Simulation summary

HSE06 predicts that a neutral Sb vacancy in HfNi6Sb [P4/mmm] (32-atom cell, from the pure elements) (remark: doubtful: it includes the strain energy of another functional's geometry) has a formation energy of 2.89 eV.

r²SCAN gives the (110) surface of Pb2Ti3O8 [C2/m] (10.6 Å film) a calculated smallest direct gap of 2.961 eV.

r²SCAN predicts that a vanadium atom occupying a Mo lattice site (8-fold site) in Mo<sub>3</sub>Ti<sub>2</sub> [#166] (sublattice concentration 1/21) (remark: doubtful) has a net spin moment of the cell of 2.35 μB.

PBEsol gives Al<sub>6</sub>Fe<sub>2</sub>Cr<sub>3</sub> [#71] a volume of 13.7 Å³/atom.

PET-MAD-S 1.6 (machine-learned potential) predicts that Sr<sub>2</sub>GeF<sub>8</sub> [#12] has a volume of 14.8 Å³/atom.

r²SCAN predicts that NiCo<sub>3</sub>Fe<sub>4</sub>B<sub>4</sub> [#38] has a lattice constant a of 7.071 Å, a lattice constant b of 4.167 Å and a lattice constant c of 7.244 Å.

LDA predicts that the point defect V<sub>Si</sub><sup>0</sup> (next to 1 Ge and 3 Si) in Sn<sub>6</sub>GeSi<sub>3</sub> [#1] (calculated in a cell of 30 atoms) (remark: doubtful: a label or description may not fit the structure that was computed) has a density of states within about 0.4 eV of the Fermi level of 0.265 states/eV per atom.

r²SCAN predicts that a (100) surface slab of ZnPt<sub>5</sub>Mn<sub>2</sub> (roughly 8 Å in thickness, a {110} face of the cubic parent, outermost manganese substituted with iron) has a net magnetic moment of 1.14 μB/atom.

HSE06 gives Ag substituting for Pd (site 1 of 3) in La2Pd4As3P [P-4m2] (1 in 16) a substitution energy of 1.17 eV.

HSE06 predicts that the (100) surface of Cs4Cl3Br [I4/mmm] (10.5 Å film) has a surface energy of 0.09 J/m2.

HSE12s predicts that Al<sub>3</sub>Cu<sub>8</sub>Ni [#5] has a density of states within about 0.4 eV of the Fermi level of 0.259 states/eV per atom.

HSE06 gives In<sub>4</sub>Ag<sub>6</sub>Sr [#143] a density of states within about 0.4 eV of the Fermi level of 0.342 states/eV per atom.

HSE06 gives the point defect V<sub>Mg</sub><sup>0</sup> (site 2 of 2) in MnTa<sub>3</sub>Mg<sub>4</sub>N<sub>8</sub> [#166] (calculated in a cell of 32 atoms) a density of states within about 0.4 eV of the Fermi level of 0.064 states/eV per atom, a spin polarisation near the Fermi level of 60.36 %, a net spin moment of the cell of 9.905 μB and a largest spin moment on one atom of 4.203 μB.

r²SCAN gives the (0 1 0) facet of In<sub>2</sub>PSb [#11] (slab thickness = 5.5 Å) a surface energy of 0.43 J/m2.

PET-OMAD-S (machine-learned potential) predicts that a neutral Al vacancy (next to 6 Al and 6 Ti) in Ti5NbAl2C4 [P3m1] (48-atom cell, from the pure elements) has a formation energy of 2.55 eV.

r2SCAN-L gives RuTaLiSi [#216] a hole mass (harmonic mean over directions) of 0.633 m_e.

HSE06 predicts that the point defect Sr<sub>i</sub><sup>0</sup> in Zn<sub>3</sub>AuSr<sub>2</sub> [#69] (calculated in a cell of 36 atoms) has a density of states within about 0.4 eV of the Fermi level of 0.528 states/eV per atom.

r²SCAN predicts that the point defect Ni<sub>Rh</sub> (site 2 of 2) in RhNb [#51] (sublattice concentration 1/12) has a lattice constant a of 13.64 Å, a lattice constant b of 2.831 Å, a lattice constant c of 4.823 Å and a change in volume per atom of -0.789 %.

MS-B86bl gives the (0 1 0) facet of CdMgTe<sub>2</sub> [#12] (slab thickness = 4.2 Å) an electron affinity of 3.67 eV.

r2SCAN+SOC gives Ir<sub>2</sub>Si [#62] a density of states within about 0.4 eV of the Fermi level of 0.461 states/eV per atom.

r2SCAN+D3(BJ)-ATM predicts that GaZnMgPN<sub>4</sub> [#7] has a hole mass (harmonic mean over directions) of 1.311 m_e, a highest zone-centre vibration of the computed cell of 929.8 cm⁻¹ and an energy of mixing from Mg2GaPN4 and Zn2GaPN4 in the Pmn21 structure of -4.976 meV/atom.

revTPSS gives the (010) surface of MgBe2Se3 [Cc] (5.8 Å film) an electron affinity of 3.19 eV.

MACE-MPA-0 (machine-learned potential) gives Cu3Ge [P63/mmc] a volume of 12.9 Å³/atom.

HSEsol gives a (001) film of Co2Ni (about 10 Å thick ({100} on the underlying cubic axes)) a density of states within about 0.2 eV of the Fermi level of 0.350 states/eV per atom and a largest spin moment on one atom of 2.132 μB.